Simulation summary

## 4H-CSi, substitutional Zr on the Si site, 4H phase, silicon k position, uncharged
r2SCAN results
distance of the zirconium atom from its nominal lattice position: 0.07 angstrom